Computed values

At the PET-MAD-S 1.6 (machine-learned potential) level, Hf3Si3N8 in R-3m shows an elastic stiffness coefficient c44 of 143.7 GPa, a Hill-averaged Poisson ratio of 0.241, a longitudinal sound speed in the polycrystalline material of 7.591 km s⁻¹, a polycrystalline transverse sound velocity of 4.437 km s⁻¹ and a θ_D from the mean sound velocity of 664.0 K. According to vdW-DF2, 2H-CuInO2 in P63/mmc (remark: doubtful) has an elastic stiffness coefficient c44 of 17.67 GPa, a Hill-averaged Poisson ratio of 0.349, a longitudinal sound speed in the polycrystalline material of 5.047 km s⁻¹, a polycrystalline transverse sound velocity of 2.428 km s⁻¹ and a θ_D from the mean sound velocity of 326.6 K. According to SevenNet-l3i5 (machine-learned potential), LiNi2Si in P63/mmc has an elastic stiffness coefficient c44 of 41.05 GPa, a Hill-averaged Poisson ratio of 0.318, a longitudinal sound speed in the polycrystalline material of 6.203 km s⁻¹, a polycrystalline transverse sound velocity of 3.203 km s⁻¹ and a θ_D from the mean sound velocity of 464.0 K. At the EAM (force field) level, hcp Co shows an elastic stiffness coefficient c44 of 92.73 GPa. In the lab, Co (P63/mmc) shows a C44 of 75.5 GPa (hcp, single crystal, 298 K).